Calculated properties

According to PET-MAD-S 1.6 (machine-learned potential), Al2Nb3Ti3C4 (P3m1) (+2% strain along [11-20], no Poisson relaxation) has an energy relative to the unstrained structure of 5.447 meV/atom and a stress along the uniaxial loading direction (positive for tension) of 6.611 GPa.

According to PET-OMat-S (machine-learned potential), Ga3In4PAs6 (R3m) (-0.5% axial strain in the [0001] direction) has an energy relative to the unstrained structure of 0.206 meV/atom and a stress along the uniaxial loading direction (positive for tension) of -0.486 GPa.